| formula | symmetry | case | functional | remark | result |
|---|---|---|---|---|---|
| Mg2ZrSnO6 | Fm-3m | - | r²SCAN | - | electron band mass 0.31 m₀ |
| Al3PAs2 | P3m1, no. 156 | +1% biaxial strain in the (0001) plane | WC | - | average volume per atom 22.4 Å3/atom |
| Mg5S3SeTe | Imm2 | - | SCAN | doubtful | mh* (harmonic average over directions) 0.649 m₀ |
| Mg3ZnSi2O8 | Pmc21, no. 26 | - | rigid-ion Morse (force field) | - | average volume per atom 10.5 Å3/atom |
| Ga2NP | P-6m2, no. 187 | - | r²SCAN+rVV10 | doubtful | electronic DOS in a window of about ±0.2 eV centered on the Fermi energy 0.033 states/eV per atom |
| BaZrAl4Ge4 | P2/m, no. 10 | -1.5% biaxial strain in the (001) plane, other dimensions held | PET-OMAD-S (machine-learned potential) | - | E_strain 5.147 meV atom⁻¹; ⟨σ∥⟩ (tension positive) -2.669 GPa |
| MgSnO3 | P4mm | - | LDA | - | enthalpy of formation -2.09 eV/atom |
| orthorhombic germanium telluride | - | -1% biaxial strain in the (001) plane | r²SCAN+rVV10 | - | maximum first-shell Te–neighbour separation r_max 3.137 Å; out-of-plane strain normal to (001) 0.315 % |